PBEsol ΔSCF on r2SCAN+rVV10 geometries predicts that a Hf atom (in C9H17HfN2O3; bonded to 2 N and 5 C, and to 2 O of the surface) of the adsorbed product of the step O-Hf(C5H5)(NMe2)2* + O3 → O-Hf(C5H5)(NMe2)(NMeCH2-OOOH)* (earlier: HfCp(NMe2)3 binds at O-H and loses NMe2 as HNMe2) on hydroxylated monoclinic HfO2(-111) surface (2.3 terminal OH/nm², 2.3 bridging OH/nm²) (surface coverage 0.76 nm⁻²) (remark: its lab check passed, but had no case like this; the product may have lower forms; less sure for a transition metal in a compound) has a core-level Hf 4f7/2 binding-energy shift (relative to the substrate's own line) of -0.08 eV.